Formula	Symmetry	Case	Method	Result
C	#227	+2.4% uniaxial strain along [111]	r2SCAN+D4	elastic strain energy 11.87 meV per atom; longitudinal stress in uniaxial tension (+) or compression (−) 27.50 GPa
AlBP2	#156	+1.5% uniaxial strain along [1-100], other dimensions held	r2SCAN	elastic strain energy 2.216 meV per atom; longitudinal stress in uniaxial tension (+) or compression (−) 3.006 GPa
Ga5P4Sb	#44	-0.5% biaxial strain in the (100) plane	PBEsol+D3	elastic strain energy 0.589 meV per atom; mean in-plane stress σ∥ (positive = tensile) -0.857 GPa
NaLa2TaO6	#14	+2.25% shear strain between [010] and [100]	r2SCAN	elastic strain energy 1.235 meV per atom; shear stress σs 1.268 GPa
Ag2CuAsTe4	#82	+2% biaxial strain in the (110) plane, other dimensions held	HSE06	elastic strain energy 7.069 meV per atom; mean in-plane stress σ∥ (positive = tensile) 1.804 GPa
InGa3N4	#115	+2.25% uniaxial strain along [100], other dimensions held	PET-OMat-S+D3(BJ) (machine-learned potential)	elastic strain energy 5.813 meV per atom; longitudinal stress in uniaxial tension (+) or compression (−) 6.467 GPa
Ga2At3	#141	+1.5% biaxial strain in the (110) plane, other dimensions held	r2SCAN	elastic strain energy 2.068 meV per atom; mean in-plane stress σ∥ (positive = tensile) 0.553 GPa
hexagonal WSi2	-	+1% uniaxial strain along [1-100], other dimensions held	r2SCAN+rVV10+SOC	elastic strain energy 1.887 meV per atom; longitudinal stress in uniaxial tension (+) or compression (−) 4.481 GPa
BeCd2O3	#44	-0.8% biaxial strain in the (001) plane	PBEsol	elastic strain energy 0.546 meV per atom; mean in-plane stress σ∥ (positive = tensile) -0.903 GPa
RbCdIrBr4Cl2	C2	+2.4% biaxial strain in the (100) plane	optB88-vdW	elastic strain energy 2.120 meV per atom; mean in-plane stress σ∥ (positive = tensile) 0.424 GPa
AlB4N5	#119	-2.25% biaxial strain in the (001) plane	PET-OMAD-S (machine-learned potential)	elastic strain energy 14.93 meV per atom; mean in-plane stress σ∥ (positive = tensile) -16.63 GPa
Cs2RbTlCl4	#139	-2% uniaxial strain along [001]	r2SCAN	elastic strain energy 1.969 meV per atom; longitudinal stress in uniaxial tension (+) or compression (−) -0.845 GPa